With DFT-r2SCAN, we obtain for the (110) surface of tetragonal Fe3B [I-4] (ending in Fe over Fe and FeB) a Fe surface-atom displacement along the outward normal, referenced to the slab center of -0.04 angstrom.
Calculations on monoclinic Ba2C5Ca2Ni3 (100) [C2/m] (terminated by Ca over C) with DFT-r2SCAN yield a Ca surface-atom displacement along the outward normal, referenced to the slab center of -0.45 angstrom.
With DFT-r2SCAN, we obtain for a neutral Ba-site vacancy (VBa) in double perovskite Ba2LuO6Ta (in the barium-rich limit) an unrelaxed defect formation energy of 10.39 eV and a change in total magnetic moment of 0.0 μB.
Calculations on cubic Ni2Sc (111) [Fd-3m] (terminated by half a layer of Sc over Ni and, on the other side, terminated by half a layer of Sc over 3 Ni) with DFT-r2SCAN yield a surface energy γ̄ (mean of top and bottom surfaces) of 2.10 J m⁻² and an average isotropic surface stress (positive = tensile) of 1.8 N/m.
Calculations on cubic B6O12SZn4 (110) [I-43m] (terminated by half a layer of B over 2 O, from the bulk band edges) with DFT-r2SCAN yield a valence band maximum below the vacuum level of 8.54 eV.
Calculations on the (110) surface of Sc2GeO5 [C2/c] (ending in O over Ge) with DFT-r2SCAN yield an O surface-atom displacement along the outward normal, referenced to the slab center of -0.19 angstrom.
Calculations on Al incorporated on the Si sublattice (AlSi) in triclinic O3SiSr [P-1] (2i Wyckoff site with reduced coordinates (0.04, 0.02, 0.7)) with r2SCAN with HSE06 band edges yield an E_ZPL (electron capture, initial charge 0) of 4.90 eV, a lattice relaxation energy for electron capture by the 0 charge state of 1.29 eV, a mean energy of the phonons coupled to electron capture by a center of charge 0 of 59 meV, a Huang–Rhys factor S (lower bound, electron capture, q = 0) of 21.7, a classical energy barrier to non-radiative electron capture by the defect in charge state 0 of 2.53 eV and a PL peak position for radiative electron capture by the 0 charge state of 3.61 eV.
Calculations on Cd on Mg's site in MgCd3Te4 [I-42m] (in the growth that favours it most) with r2SCAN+rVV10 with HSE06 band edges yield a formation energy E_f of the defect with charge +2 for a Fermi level at the top of the valence band of 0.80 eV and a formation energy E_f of the defect with charge 0 for a Fermi level at the top of the valence band of 0.00 eV.
Calculations on Al incorporated on the Ge sublattice (AlGe) in orthorhombic Cu2GeS3 [Imm2] (Δμ at the growth limit of lowest defect ΔH_f) with r2SCAN with HSE06 band edges yield a formation energy E_f of the defect with charge 0 for a Fermi level at the top of the valence band of 0.69 eV and a formation energy E_f of the defect with charge -1 for a Fermi level at the top of the valence band of 0.72 eV.
Calculations on hexagonal CdS (11-20) [P6_3mc] (terminated by CdS over CdS, from the bulk band edges) with DFT-HSE06 yield a valence band maximum below the vacuum level of 6.69 eV. Measurements on CdS (phase not stated) find an ionisation energy of 7.26 eV (photothreshold).
With r2SCAN with HSE06 band edges, we obtain for a N-site vacancy (VN) in triclinic Hf2N2O [P1] (1a site at x = 0.98, y = 0.2, z = 0.92, growth conditions giving the lowest defect formation energy) (remark: further charges may be stable) an E_form (E_F at midgap) of 1.22 eV.
With r2SCAN with HSE06 band edges, we obtain for an O interstitial (O_i) in ilmenite MgO3Sn (Δμ at the growth limit of lowest defect ΔH_f) a formation energy E_f of the defect with charge +2 for a Fermi level at the top of the valence band of 1.59 eV, a formation energy E_f of the defect with charge +1 for a Fermi level at the top of the valence band of 2.15 eV, a formation energy E_f of the defect with charge 0 for a Fermi level at the top of the valence band of 3.34 eV, a formation energy E_f of the defect with charge -1 for a Fermi level at the top of the valence band of 6.96 eV and a formation energy E_f of the defect with charge -2 for a Fermi level at the top of the valence band of 10.20 eV.
Calculations on Co_i diffusion in cubic InP [F-43m] (zinc-blende, 1+ charge state, unpaired electrons: 2) with DFT-r2SCAN (remark: The search reached its limit of time before it had tried every likely hop, so a lower path is likelier than usual) yield a 3D migration energy barrier E_m of 0.51 eV.
With DFT-r2SCAN, we obtain for monoclinic NbP2 (10-1) [C2/m] (terminated by P over P and Nb) a specific surface energy of 1.23 J m⁻².
Calculations on a chemically disordered alloy of SrSn0.5Hf0.5O3 [I4/mcm] with DFT-r2SCAN (remark: The cell didn't keep the structure that is given, since the atoms of one kind of site moved 0.32 Å together, so its values are those of a distorted form) yield an alloy formation energy relative to the end members of -10.5 meV per atom, an alloy interaction parameter of -0.210 eV per shared site, a D_calc of 7.00 g/cm3 and a V/V_Vegard − 1 of 0.1 %.
With DFT-r2SCAN, we obtain for the Al-Al pair (AlGa–AlGa) in wurtzite GaN [P6_3mc] an E_bind (energy cost of separating the pair) for Al_Ga⁰ + Al_Ga⁰ ⇌ (Al_Ga–Al_Ga)⁰ of 0.00 eV.